Simulation summary

At the the study of adsorption in BEEF-vdW (on RPBE's structures) level, the (110) face of Ga4Mn (No. 229) shows a spread of the adsorption energy of O over BEEF-vdW's ensemble of 0.16 eV.